| formula | symmetry | method | result |
|---|---|---|---|
| orthorhombic BaGdAuSe$_3$ | Cmcm | r²SCAN+rVV10 | mean Bader atomic volume of barium 26.5 Å^3; mean Bader atomic volume of gadolinium 17.1 Å^3; mean Bader atomic volume of gold 23.6 Å^3; mean Bader atomic volume of selenium 31.0 Å^3 |
| triclinic Li$_3$Co$_3$(PO$_4$)$_4$ | P1 | r²SCAN+U | mean Bader atomic volume of lithium 2.9 Å^3; mean Bader atomic volume of cobalt 8.5 Å^3; mean Bader atomic volume of phosphorus 2.8 Å^3; mean Bader atomic volume of oxygen 15.3 Å^3 |
| Fe2Ti3P6O24Te | P1 | r²SCAN+U | mean Bader atomic volume of iron 11.3 Å^3; mean Bader atomic volume of titanium 7.7 Å^3; mean Bader atomic volume of phosphorus 2.8 Å^3; mean Bader atomic volume of oxygen 15.3 Å^3; mean Bader atomic volume of tellurium 14.7 Å^3 |
| SmCo4B | P6/mmm | r²SCAN | mean Bader atomic volume of samarium 16.4 Å^3; mean Bader atomic volume of cobalt 12.6 Å^3; mean Bader atomic volume of boron 8.4 Å^3 |